DFT results

1. barium scandium oxide (Ba3Sc4O9) (R-3m, rhombohedral), Ba_Sc defect, site 6c at 0 0 0.16: r²SCAN with HSE06 band edges (remark: further charges may be stable) unpaired electrons (charge 0) 1, unpaired electrons (charge -1) 0.00